{"formula": "ZrC", "sg": "Fm-3m", "case": "dissolved Hf, rich limits set by the pure elements or spontaneous vacancies, ignoring other compounds", "xc": "optB86b-vdW on r2SCAN geometries", "remark": "the same calculation in r2SCAN missed its lab check; this route is in doubt", "activation energy for Zr-vacancy-mediated diffusion at equilibrium under Zr-rich conditions, referenced to the most stable site [eV]": 12.47, "activation energy for Zr-vacancy-mediated diffusion at equilibrium under C-rich conditions, referenced to the most stable site [eV]": 11.28}
{"formula": "CuAl2", "sg": "I4/mcm", "case": "free-standing 1.1 nm thick (100) film, 11 atomic layers, both faces Al-terminated and cut 1.09 Å above the next Al layer, with 3.5 O atoms/nm² adsorbed in an ordered layer on the top face", "xc": "r²SCAN", "remark": "partly reconstructed from the ideal cut", "relaxed interlayer spacing d_1,2 (layers numbered from the top) [Å]": 1.022, "relaxed interlayer spacing d_2,3 (layers numbered from the top) [Å]": 1.148, "relaxed interlayer spacing d_3,4 (layers numbered from the top) [Å]": 1.026}
{"formula": "Si2H6 adsorbed on silicon-terminated TaSi2(10-12) after deposition of 11.8 at./nm² of silicon", "case": "1.53 nm² cell", "xc": "rev-vdW-DF2", "net Bader charge of the adsorbate [e]": -0.05, "adsorption-induced work function change [eV]": -0.03, "highest harmonic wavenumber of the adsorbate [cm^-1]": 2158}
{"formula": "C_i near the interface of nitrided SiO2 with polar-face 4H-SiC", "case": "5.9 Å into the 4H-SiC from interface 1, the Si face, (0001), of 4H-SiC against nitrided SiO2, bonded to 1 C + 2 Si at charge +2, bonded to 1 C + 3 Si at charge -2", "xc": "HSE", "remark": "one site in one model; this method missed its lab check", "isotropic C-13 hyperfine parameter of the atom with the largest spin population, charge 0 [MHz]": 19.5}
{"formula": "pristine aluminum (111) substrate", "case": "C atom (bonded to H, 2 C and Hf; one of 5 alike) of intact adsorbed HfCp(NMe2)3, coverage 0.91 per nm²", "xc": "r2SCAN ΔSCF on r2SCAN+rVV10 geometries", "remark": "its lab check passed, but had no case like this; the hole is probably overscreened in this small cell; a charge-transfer final state, so the main line may lie higher", "C 1s binding energy (referenced to the Fermi level, calibrated to one measured line) [eV]": 285.73}
{"formula": "a free-standing (001) film of 2 cation layers cut from tetragonal (P42/nmc) HfO2", "case": "indexed on a 3.6 × 3.6 × 5.2 Å cell, with 2 H2O taken up on each face per 25 Å² cell", "xc": "r2SCAN+rVV10", "remark": "not checked against measurements; it may have no barrier to the lower form; only metastable", "excess energy over the bulk monoclinic (P21/c) polymorph and free H2O molecules at 0 K [meV per cation]": 135.7, "ΔE above the lowest-energy configuration found for the same film [meV per cation]": 170}
{"formula": "wurtzite BeO", "case": "Li atom occupying a Be lattice site, net spin 1 μB at charge 0 and 0 μB at charge -1", "xc": "HSE", "remark": "from an extrapolated curve; such barriers missed their lab check, and real ones can be far lower", "classical hole capture barrier at charge -1 from the configuration coordinate diagram [eV]": 0.00, "Marcus-theory energy barrier to hole capture, initial charge -1 [eV]": 0.02}
{"formula": "Ge-substituted AlN (P63mc, Al-site dopant fraction 1.39%, dopant density 6.7×10²⁰ cm⁻³)", "case": "periodic array of neutral dopants, at the undoped r2SCAN lattice, no spin-orbit coupling", "xc": "LAK on r2SCAN geometries", "remark": "not checked against measurements", "valence-band shift ΔEv relative to the undoped crystal, aligned at the host cores [eV]": -0.003, "fraction of spectral weight preserved at the valence band edge [%]": 98, "atom-projected weight of Ge at the valence band edge EV [%]": 0.4, "exchange splitting of the valence band maximum (minority minus majority spin) [eV]": 0.018}